DFT results

With HSEsol, we obtain for the (101) surface of W-Mo compound W5Mo4 [I4/mmm, tetragonal] (11.9 Å film) (remark: doubtful: it includes the strain energy of another functional's geometry) an E_surf of 4.21 J/m2.
With PBEsol, we obtain for the (100) surface of Pt-Cu-Al compound PtCu2Al [I-4m2, tetragonal] (3.7 Å film) an E_surf of 1.88 J/m2.
Calculations on the (0001) surface of Mg-Y-Cu compound Mg3YCu3 [P63/m, hexagonal] (4.4 Å film) with PBEsol yield an E_surf of 1.13 J/m2.
Calculations on the (010) surface of manganese iron germanide MnFeGe [Pmmn, orthorhombic] (9.4 Å film) with r2SCAN yield an E_surf of 1.71 J/m2.